First-principles data

With PBE, we obtain for the monoclinic Ru$_{2}$GaBi (001) surface [#4] (5.1 Å film) a work function of 3.82 eV.

With LDA, we obtain for a freestanding sheet of trigonal TiS$_{2}$ [#164] (2 layers) a work function of 6.06 eV.

Calculations on the orthorhombic WRuO$_{4}$ (010) surface [#65] (6.8 Å film) with PBEsol yield a work function of 5.49 eV.

Calculations on the (110) surface of Li3Cd [Fm-3m] (11.6 Å film) with PBE yield a work function of 3.40 eV.